PET-OMAD-S (machine-learned potential) run on IrO2 (P42/mnm), +2% uniaxial strain along [001], other dimensions held finished: frequency of the lowest Γ-point optical mode (negative values denote imaginary frequencies) = 175.1 cm⁻¹
LDA run on CuZnO2 (copper zinc oxide) (P3m1, #156) finished: density of electronic states g(E) within roughly 0.2 eV on either side of the Fermi level = 0.620 states/eV per atom, average Fermi velocity = 2.294 10⁵ m/s
PBE+D3(BJ) run on NbMoSe2Te2 (P-6m2, #187), P = 1.5 GPa finished: a = 3.369 Å, lattice parameter c = 13.25 Å, theoretical density = 7.678 g/cc, avg. NN distance r_NN = 2.660 Å, shortest Mo–neighbor distance in the first coordination shell = 2.545 Å, maximum distance from Mo to its first-shell neighbors = 2.545 Å
Stillinger-Weber (force field) run on Zn3S2Se (Cc, #9) finished: energy relative to the Imm2 ordering = 0.150 meV/atom
PBEsol run on RbO3Br (R3m, #160) finished: average electron effective mass = 0.73 m0
SevenNet-l3i5 (machine-learned potential) run on CoIn3 (P42/mnm) finished: heat of formation = -0.03 eV/atom
GFN1-xTB (tight binding) run on GeSi5 (P3m1, #156) finished: frequency of the lowest Γ-point optical mode (negative values denote imaginary frequencies) = 72.68 cm⁻¹
PBE+D3 run on InGaSb2 (P3m1), +1% uniaxial strain along [11-20] (remark: without LO-TO splitting) finished: maximum zone-center phonon frequency (no LO-TO splitting) = 220 cm⁻¹